| compound | space group | case | functional | remark | result |
|---|---|---|---|---|---|
| CaMg2P2 | P-3m1 | electrons | HSE06 with spin–orbit coupling | - | S at carrier concentration 1e+18 cm⁻³ and T = 900 K -680 uV/K; S at carrier concentration 1e+19 cm⁻³ and T = 900 K -482 uV/K; S at carrier concentration 1e+20 cm⁻³ and T = 900 K -286 uV/K; S at carrier concentration 1e+21 cm⁻³ and T = 900 K -108 uV/K |
| rhombohedral La6UO12 | R-3, rhombohedral | holes | HSE06 with spin–orbit coupling | The holes are so heavy that they may hop rather than move in bands, which the calculation assumes | S at carrier concentration 1e+18 cm⁻³ and T = 900 K 852 uV/K; S at carrier concentration 1e+19 cm⁻³ and T = 900 K 653 uV/K; S at carrier concentration 1e+20 cm⁻³ and T = 900 K 455 uV/K; S at carrier concentration 1e+21 cm⁻³ and T = 900 K 253 uV/K |
| PbB4O7 | Pmn21 | holes | HSE06 with spin–orbit coupling | - | S at carrier concentration 1e+18 cm⁻³ and T = 900 K 738 uV/K; S at carrier concentration 1e+19 cm⁻³ and T = 900 K 540 uV/K; S at carrier concentration 1e+20 cm⁻³ and T = 900 K 344 uV/K; S at carrier concentration 1e+21 cm⁻³ and T = 900 K 170 uV/K |
| orthorhombic LaTaON2 | Fmmm, orthorhombic | mobile electrons | HSE06 with spin–orbit coupling | - | S at carrier concentration 1e+18 cm⁻³ and T = 900 K -662 uV/K; S at carrier concentration 1e+19 cm⁻³ and T = 900 K -464 uV/K; S at carrier concentration 1e+20 cm⁻³ and T = 900 K -270 uV/K; S at carrier concentration 1e+21 cm⁻³ and T = 900 K -105 uV/K |
| monoclinic GaNbO4 | C2/m, monoclinic | holes | r2SCAN with spin–orbit coupling | - | S at carrier concentration 1e+18 cm⁻³ and T = 900 K 849 uV/K; S at carrier concentration 1e+19 cm⁻³ and T = 900 K 651 uV/K; S at carrier concentration 1e+20 cm⁻³ and T = 900 K 452 uV/K; S at carrier concentration 1e+21 cm⁻³ and T = 900 K 255 uV/K |
| monoclinic Ba2GeTe2Se2 | P21/m, monoclinic | holes | r2SCAN with spin–orbit coupling | The undoped crystal's own electrons and holes change the coefficient by 10 μV/K or more up to 10¹⁸ per cm³ at 900 K, and the second set's often at heavier doping and lower temperature too. Those values hang on the gap, and on giving electrons and holes the same relaxation time. r2SCAN usually makes a gap too narrow. HSE06 gives these bands a gap of 1.42 eV | S at carrier concentration 1e+18 cm⁻³ and T = 900 K 531 uV/K; S at carrier concentration 1e+19 cm⁻³ and T = 900 K 389 uV/K; S at carrier concentration 1e+20 cm⁻³ and T = 900 K 204 uV/K; S at carrier concentration 1e+21 cm⁻³ and T = 900 K 66 uV/K |
| rhombohedral TlDyS2 | R-3m, rhombohedral | holes | HSE06 | - | S at carrier concentration 1e+18 cm⁻³ and T = 900 K 514 uV/K; S at carrier concentration 1e+19 cm⁻³ and T = 900 K 318 uV/K; S at carrier concentration 1e+20 cm⁻³ and T = 900 K 144 uV/K |
| chalcopyrite CuAlTe2 | - | holes | r2SCAN with spin–orbit coupling | - | S at carrier concentration 1e+18 cm⁻³ and T = 900 K 642 uV/K; S at carrier concentration 1e+19 cm⁻³ and T = 900 K 445 uV/K; S at carrier concentration 1e+20 cm⁻³ and T = 900 K 257 uV/K; S at carrier concentration 1e+21 cm⁻³ and T = 900 K 115 uV/K |
| monoclinic Li2O2 | C2/m, monoclinic | holes | HSE06 with spin–orbit coupling | - | S at carrier concentration 1e+18 cm⁻³ and T = 900 K 868 uV/K; S at carrier concentration 1e+19 cm⁻³ and T = 900 K 670 uV/K; S at carrier concentration 1e+20 cm⁻³ and T = 900 K 472 uV/K; S at carrier concentration 1e+21 cm⁻³ and T = 900 K 280 uV/K |
| orthorhombic BaMg2O3 | Immm, orthorhombic | mobile electrons | HSE06 with spin–orbit coupling | - | S at carrier concentration 1e+18 cm⁻³ and T = 900 K -587 uV/K; S at carrier concentration 1e+19 cm⁻³ and T = 900 K -391 uV/K; S at carrier concentration 1e+20 cm⁻³ and T = 900 K -208 uV/K; S at carrier concentration 1e+21 cm⁻³ and T = 900 K -76 uV/K |
| trigonal ZnHfN2 | P3m1, trigonal | holes | r2SCAN with spin–orbit coupling | - | S at carrier concentration 1e+18 cm⁻³ and T = 900 K 686 uV/K; S at carrier concentration 1e+19 cm⁻³ and T = 900 K 488 uV/K; S at carrier concentration 1e+20 cm⁻³ and T = 900 K 298 uV/K; S at carrier concentration 1e+21 cm⁻³ and T = 900 K 153 uV/K |
| triclinic ZnAu2(CN)8·8H2O | P-1, triclinic | holes | r2SCAN with spin–orbit coupling | The holes are so heavy that they may hop rather than move in bands, which the calculation assumes | S at carrier concentration 1e+18 cm⁻³ and T = 900 K 719 uV/K; S at carrier concentration 1e+19 cm⁻³ and T = 900 K 521 uV/K; S at carrier concentration 1e+20 cm⁻³ and T = 900 K 320 uV/K; S at carrier concentration 1e+21 cm⁻³ and T = 900 K 103 uV/K |